Ge1 Pb1 Si4 Sn6 in C222
functional: r2SCAN+rVV10
ΔE_mix vs. I4̄m2 Sn₃GeSi₂ and I4̄m2 Sn₃PbSi₂: 4.743 meV per atom